DFT results

Calculations on SrCa2As2 in P-3m1 with r2SCAN+D3(BJ)-ATM yield a lowest optical phonon at the zone centre (negative if imaginary) of 99.95 cm⁻¹, a mean electronic relative permittivity of 6.448, a long-wavelength refractive index (mean over directions) of 2.539 and a birefringence (extraordinary less ordinary index) of 0.081.